Calculated properties

amorphous HfO2 bearing 6.7 OH groups per square nanometer, surface Hf atom (bonded to 6 O and H; 3.3 Å below the adsorbate-free surface's top heavy atom) beside intact adsorbed SiHMe3, at a coverage of 0.84/nm²; r2SCAN+rVV10 (remark: one small patch, and a learned potential made the glass); shortest bond length Hf-O: 1.97 Å; longest bond length Hf-O: 2.24 Å; bond length Hf-H: 2.23 Å
the reaction SiBr* → Br* + Si* on Mo(110); optB88-vdW//rev-vdW-DF2 (remark: not checked against measurements); reaction energy (each species adsorbed separately): -1.01 eV
single O2 molecule on freestanding ML h-BN with one O-substituted nanopore (central N + 3 nearest neighbors removed, 6 edge atoms replaced); rev-vdW-DF2 on r2SCAN+rVV10 geometries (remark: r2SCAN+rVV10 missed its lab check on the few such cases measured; partly strain, at r2SCAN+rVV10's lattice constant); energy relative to the free gas (at the transition state for passing through): 0.55 eV; barrier to pass through the sheet from its physisorption well: 0.66 eV
amorphous Ga-Zn mixed oxide with a molar Ga-to-Zn ratio of 1:5, Ga atom (neighbours O at 1.83, 1.83 and 1.87 Å; H at 1.61 Å; nearest metal Zn at 2.89 Å; 1.61 Å from the defect) at interstitial H (charge -1; as H on metal; nearest metals Ga at 1.6 Å, Zn at 2.0 Å, Zn at 2.8 Å, Zn at 2.9 Å and Zn at 3.1 Å); r2SCAN (remark: not checked against measurements; a learned potential made the glass; usually not the lowest form at this charge; includes a lasting rearrangement of the glass; without the cell's charged background, about 0.2 eV higher per unit of positive charge; with the core hole its sign may differ); initial-state Ga 1s binding-energy shift (relative to its element's mean in the defect-free film): -0.12 eV; initial-state Ga 1s binding-energy shift (relative to the same atom without the defect): -0.25 eV
bare C54-phase TiSi2(001), tricarbonyl(2,3-dimethylbutadiene)ruthenium adsorbed, 1.57 nm² periodic slab model; r2SCAN+rVV10 (remark: the slab has a lower form); shortest distance from the molecule's O to the surface's Ti: 1.90 Å; shortest distance from the molecule's C to the surface's Si: 1.90 Å; shortest distance from the molecule's Ru to the surface's Si: 2.44 Å; elongation of the molecule's most stretched C-O bond on adsorption: 20 %; net Bader charge of the adsorbed molecule: -3.52 e
bond scission of adsorbed AlHI2 that gives AlI2* and H* on copper (111); optB88-vdW//rev-vdW-DF2 (remark: the same calculation in rev-vdW-DF2 missed its lab check); activation barrier from the adsorbed reactant: 0.30 eV; energy of the transition state relative to the gas-phase reactant: -1.86 eV
the gas-phase dissociation ReI2 → ReI + I; ωB97M-V//ωB97X-D3(BJ) (remark: not checked against measurements; a ground state's spin is unsure); bond dissociation energy at 0 K: 3.36 eV
bare, unpassivated NiSi(010) (space group No. 62, Pnma setting, b shortest), N atom (bonded to 3 C and Al) of intact adsorbed AlH3(NMe3), at a coverage of 0.89/nm²; RPBE ΔSCF on r2SCAN+rVV10 geometries (remark: not checked against measurements; the thin slab distorts; the surface is metastable, as it has a lower form; at best metastable, as a reacted form is lower; the hole is probably overscreened in this small cell); core-level N 1s binding-energy shift (relative to N bonded to 3 C and Al in gaseous AlH3(NMe3), after adding the adsorbate-free surface's work function): 0.11 eV
wurtzite-type AlN, (0001) film strained biaxially by +1%, single-domain switching through the nonpolar layered hexagonal structure; r2SCAN (remark: the same calculation in r2SCAN+rVV10 missed its lab check; real films switch at far lower fields); intrinsic coercive field from the path's steepest slope (forward): 36.0 MV/cm; intrinsic coercive field from the path's steepest slope (backward): 35.9 MV/cm
two-atom system of uncharged Fe and Sb in free space, lowest-energy state found, separate α and β spatial orbitals; scalar-relativistic MP2 (remark: less sure, as one determinant describes the pair poorly; unlike r2SCAN's); net number of unpaired spins (1.4 Å apart): 1
aqueous species Cu(C3H4N2)2(H2O)4²⁺, octahedral, doublet, ligand bound by 2 ring N, protonated at ring N ×2; ligand, in any protonation state: pyrazole; ωB97M-V/SMD//B3LYP-D4 with no outer waters; Wiberg bond order from Cu to the ligand's ring N: 0.25; lowest Wiberg bond order from Cu to water: 0.05; highest Wiberg bond order from Cu to water: 0.16
bare Ir(111) slab, C atom (bonded to 3 F and C; C-F 1.34 to 1.35 Å, C-C 1.52 Å) of intact adsorbed hexafluoroacetylacetone (enol), at a coverage of 0.98/nm²; r2SCAN+rVV10; height above the adsorbate-free surface's top heavy atom: 3.1 Å
aqueous cleavage of the Si-O bond of Si((CH2)3NH2)(OH)2-OSiH3 (a cluster model of a low-k film or a silane's monolayer) by water, associative pathway in pure water, 3 extra explicit H2O; PBE0-D3(BJ)/SMD//B3LYP-D4 (remark: this method missed its lab check; the change with temperature is unreliable); log10 of the Eyring rate per bond in s⁻¹ (80 °C, in pure water): 1.2; log10 of the Eyring rate per bond in s⁻¹ (160 °C, in pure water): 1.7
amorphous phase of In-Ga-Zn-O with 1:1:4 cation stoichiometry, Zn atom (neighbours O at 1.87, 1.97 and 1.97 Å; H at 1.68 Å; nearest metal In at 2.66 Å; 1.68 Å from the defect) at interstitial H (charge -1; as H on metal; nearest metals Zn at 1.7 Å, In at 1.8 Å, Zn at 2.6 Å, Ga at 3.2 Å and Zn at 3.2 Å); LAK on r2SCAN geometries (remark: such values missed their lab check; a learned potential made the glass; usually not the lowest form at this charge); quadrupole coupling C_Q of ⁶⁷Zn: -19.9 MHz; field-gradient asymmetry η: 0.56
CaSi (calcium monosilicide) [Cmcm], calcium vacancy; r2SCAN (remark: not checked against measurements; uses lower magnetic states in which it wasn't relaxed); migration volume (along c): 8.7 Å³; Vineyard attempt frequency (along c): 3.0 THz; magnitude of the saddle's imaginary frequency (along c): 3.6 THz
amorphous In-Ga-Zn oxide (In:Ga:Zn = 2:2:1), O atom (bonded to 2 Ga and 1 Zn; 2.99 Å from the defect) at interstitial H (charge -1; as a hydroxyl; nearest metals Ga at 2.6 Å, In at 2.6 Å, Ga at 2.6 Å, In at 2.7 Å and Ga at 3.1 Å); r2SCAN (remark: not checked against measurements; a learned potential made the glass; it may ionize in a larger cell; metals trap two of the electrons, and in HSE06 such forms are almost never as stable as charge +1; without the cell's charged background, about 0.2 eV higher per unit of positive charge; with the core hole its sign may differ); initial-state O 1s binding-energy shift (relative to its element's mean in the defect-free film): 0.65 eV; initial-state O 1s binding-energy shift (relative to the same atom without the defect): 0.26 eV